Calculated properties

| Crystal | Space group | Case | Theory | Remark | Result |
|---|---|---|---|---|---|
| La₃LuO₆ | Pm, monoclinic | - | DFT-PBEsol | - | formation energy from the elements -3.5 eV/atom |
| ordered Si₀.₅Ge₀.₅ | R3̄m, rhombohedral | +2% strain along the [112̄0] axis, no transverse cell relaxation | Tersoff (force field) | - | total energy per atom referenced to zero strain 4.418 meV per atom; applied uniaxial stress (σ > 0 for tension) 3.293 GPa |
| ordered CdS₀.₇₅Se₀.₂₅ | P3m1, trigonal | - | SevenNet-l3i5 (machine-learned potential) | - | volume per atom 27 Å³ per atom |
| BiHf₂KO₆ | Amm2, orthorhombic | - | MACE-MPA-0+D3(BJ) (machine-learned potential) | without LO-TO splitting | ω_max(Γ) 769 cm-1 |
| Ag₂F₅Li₃ | Immm, orthorhombic | +1.6% (001) biaxial strain | DFT-HSE06 | - | calculated lowest direct bandgap 3.105 eV |
| SnGe3Te4 | Pm | - | DFT (LDA) | doubtful: the gap is so narrow that the bands may be crossed or inverted | calculated lowest direct bandgap 0.410 eV |
| Sb2SeTe2 | - | sheet, +2% uniaxial strain along a shortest lattice vector | DFT-PBE | - | average nearest-neighbor distance 3.007 Å; height difference Δz between the highest and lowest atoms 7.042 Å; minimum first-shell coordination distance d_min of Te 2.999 Å; maximum first-shell bond length around tellurium 3.014 Å; in-plane transverse strain -0.451 % |
| Sc2Zn2CP2 | P-6m2 | -3.6% biaxial strain in the (0001) plane | DFT-r2SCAN | - | total DOS at the Fermi energy 0.150 states/eV per atom |